Relaxed structures from a DFT study of the etch step (*N)3SiF + HF(g) + HF(g) → (*N)2SiF2 + *NH + HF(g) (HF breaking the Si-N back bond, with a second HF as the proton's relay) on β-Si3N4(10-10) with 4.5 NH2 and 4.5 NH per nm²

They can include metastable forms, forms that only their symmetry keeps from distorting, and reference structures, such as a clean host or a free molecule. Many lattices were held, and may come from another functional. Learned potentials proposed many of the starting structures, and made any amorphous part.

A slab (3 F, 30 H, 53 N and 36 Si atoms), relaxed in r2SCAN+rVV10 with the first 48 atoms held:
122
Lattice="11.5584 0 0 -1.5723 11.451 0 0 0 25" pbc="T T F"
H 10.957 0.417 6
H 8.768 2.325 6
H 6.58 4.234 6
H 4.391 6.142 6
H 2.203 8.051 6
H 0.014 9.96 6
H 4.838 0.961 7.159
H 2.649 2.869 7.159
H 0.461 4.778 7.159
H 9.831 6.686 7.159
H 7.642 8.595 7.159
H 5.454 10.504 7.159
Si 10.872 0.317 7.477
Si 8.683 2.225 7.477
Si 6.495 4.134 7.477
Si 4.306 6.042 7.477
Si 2.118 7.951 7.477
Si -0.071 9.859 7.477
N 5.232 0.477 7.955
N 9.247 0.663 7.975
N 3.044 2.386 7.955
N 7.058 2.571 7.975
N 0.855 4.294 7.955
N 4.87 4.48 7.975
N 10.225 6.203 7.955
N 2.681 6.388 7.975
N 8.037 8.111 7.955
N 0.493 8.297 7.975
N 5.848 10.02 7.955
N 9.863 10.205 7.975
N 0.355 1.511 8.179
N 9.725 3.42 8.179
N 7.536 5.328 8.179
N 5.348 7.237 8.179
N 3.159 9.145 8.179
N 0.971 11.054 8.179
Si 1.998 1.187 8.629
Si -0.191 3.095 8.629
Si 9.18 5.003 8.629
Si 6.991 6.912 8.629
Si 4.803 8.82 8.629
Si 2.614 10.729 8.629
Si 6.138 1.516 8.997
Si 3.95 3.425 8.997
Si 1.761 5.333 8.997
Si -0.427 7.242 8.997
Si 8.943 9.15 8.997
Si 6.754 11.059 8.997
N 7.25 0.597 9.946
N 5.061 2.508 9.949
N 2.873 4.415 9.951
N 0.688 6.338 9.953
N 10.069 8.237 9.963
N 7.869 10.139 9.954
N 2.12 1.276 10.349
N 4.935 8.909 10.347
N 2.749 10.828 10.347
N -0.074 3.174 10.35
N 9.299 5.088 10.351
N 7.099 6.982 10.353
Si 3.239 0.358 11.289
Si 1.039 2.25 11.305
Si 10.396 4.143 11.299
Si 8.209 6.049 11.304
Si 6.029 7.969 11.305
Si 3.859 9.893 11.284
Si 7.355 0.707 11.674
Si 5.173 2.634 11.682
Si 3 4.516 11.685
Si 0.794 6.392 11.676
Si 10.134 8.35 11.693
Si 7.98 10.253 11.689
N 8.981 0.368 12.166
N 6.797 2.272 12.16
N 4.634 4.207 12.176
N 2.418 6.084 12.157
N 9.614 9.924 12.188
N 0.128 1.203 12.338
N 4.13 1.413 12.297
N 9.494 3.102 12.339
N 1.948 3.311 12.298
N -0.251 5.2 12.29
N 5.107 6.942 12.347
N 9.1 7.133 12.286
N 0.207 7.954 12.293
N 2.927 8.819 12.275
N 6.924 9.044 12.304
N 0.744 10.727 12.284
N 4.741 10.944 12.314
N 7.32 5.009 12.355
Si 1.339 9.208 12.747
Si 10.065 1.54 12.833
Si 7.871 3.443 12.837
Si 3.485 7.264 12.816
Si 5.709 5.399 12.893
Si -0.854 11.114 12.873
H 5.16 10.452 13.095
H 4.422 1.005 13.177
H 2.211 2.918 13.194
H 0.015 4.787 13.175
H 7.197 8.647 13.196
H 9.167 6.886 13.265
H -0.239 7.39 13.771
F 1.326 9.149 14.357
N 10.06 1.273 14.535
N 7.728 3.262 14.538
N 3.342 7.079 14.521
N 5.761 5.452 14.591
N -0.724 11.081 14.57
F -0.513 7.075 14.672
H 7.199 2.502 14.934
H 2.404 6.945 14.878
H 9.146 1.26 14.964
H 6.301 4.724 15.041
H 10.669 5.565 15
H -0.118 10.41 15.015
H 10.653 1.9 15.07
H 8.464 3.596 15.145
H 4.901 5.69 15.068
H 3.808 7.769 15.099
H 9.985 11.256 15.089
F 10.484 4.654 15.187

A slab (3 F, 30 H, 53 N and 36 Si atoms), relaxed in r2SCAN+rVV10 with the first 48 atoms held:
122
Lattice="11.5584 0 0 -1.5723 11.451 0 0 0 25" pbc="T T F"
H 10.957 0.417 6
H 8.768 2.325 6
H 6.58 4.234 6
H 4.391 6.142 6
H 2.203 8.051 6
H 0.014 9.96 6
H 4.838 0.961 7.159
H 2.649 2.869 7.159
H 0.461 4.778 7.159
H 9.831 6.686 7.159
H 7.642 8.595 7.159
H 5.454 10.504 7.159
Si 10.872 0.317 7.477
Si 8.683 2.225 7.477
Si 6.495 4.134 7.477
Si 4.306 6.042 7.477
Si 2.118 7.951 7.477
Si -0.071 9.859 7.477
N 5.232 0.477 7.955
N 9.247 0.663 7.975
N 3.044 2.386 7.955
N 7.058 2.571 7.975
N 0.855 4.294 7.955
N 4.87 4.48 7.975
N 10.225 6.203 7.955
N 2.681 6.388 7.975
N 8.037 8.111 7.955
N 0.493 8.297 7.975
N 5.848 10.02 7.955
N 9.863 10.205 7.975
N 0.355 1.511 8.179
N 9.725 3.42 8.179
N 7.536 5.328 8.179
N 5.348 7.237 8.179
N 3.159 9.145 8.179
N 0.971 11.054 8.179
Si 1.998 1.187 8.629
Si -0.191 3.095 8.629
Si 9.18 5.003 8.629
Si 6.991 6.912 8.629
Si 4.803 8.82 8.629
Si 2.614 10.729 8.629
Si 6.138 1.516 8.997
Si 3.95 3.425 8.997
Si 1.761 5.333 8.997
Si -0.427 7.242 8.997
Si 8.943 9.15 8.997
Si 6.754 11.059 8.997
N 7.247 0.594 9.945
N 5.062 2.506 9.947
N 2.873 4.415 9.946
N 0.686 6.328 9.943
N 10.06 8.236 9.949
N 7.868 10.142 9.943
N 2.118 1.268 10.352
N -0.067 3.176 10.359
N 9.304 5.083 10.36
N 7.115 6.992 10.36
N 4.938 8.909 10.354
N 2.745 10.821 10.354
Si 3.259 0.375 11.301
Si 1.052 2.254 11.311
Si 10.419 4.159 11.313
Si 8.234 6.072 11.313
Si 6.054 7.99 11.313
Si 3.88 9.911 11.297
Si 7.38 0.738 11.671
Si 5.194 2.646 11.674
Si 3.002 4.538 11.671
Si 0.805 6.439 11.664
Si 10.167 8.367 11.677
Si 7.996 10.281 11.669
N 9.017 0.407 12.132
N 6.831 2.317 12.134
N 4.638 4.225 12.15
N 2.439 6.116 12.137
N 9.633 9.948 12.144
N 0.257 8.022 12.153
N 4.142 1.449 12.285
N 1.947 3.339 12.305
N -0.235 5.239 12.308
N 9.147 7.143 12.303
N 2.968 8.854 12.338
N 6.965 9.061 12.293
N 4.769 10.976 12.291
N 0.169 1.217 12.379
N 9.539 3.127 12.389
N 7.346 5.041 12.387
N 5.151 6.959 12.384
N 0.789 10.774 12.36
Si 1.34 9.208 12.722
Si 3.514 7.276 12.826
Si 10.097 1.546 12.858
Si 7.906 3.46 12.859
Si 5.717 5.379 12.863
Si -0.846 11.096 12.869
H 0.157 4.766 13.114
H 9.491 6.707 13.149
H 2.26 2.923 13.174
H 7.245 8.683 13.189
H 4.944 10.664 13.237
H 4.198 1.228 13.273
F 1.345 9.052 14.366
N 3.385 7.026 14.53
N -0.811 10.802 14.55
N 10.052 1.244 14.554
N 7.844 3.173 14.56
N 5.668 5.132 14.57
H 2.452 6.918 14.905
H 9.152 1.471 14.966
H 6.928 3.371 14.952
H 4.773 5.395 14.973
H 9.88 10.97 15.043
H 10.785 1.692 15.092
H 8.54 3.669 15.106
H 6.402 5.606 15.084
H 3.924 7.63 15.139
H 2.56 9.588 15.107
H -0.025 11.174 15.068
F 3.858 0.922 15.269
H 4.308 0.11 15.449
F 3.266 10.052 15.565
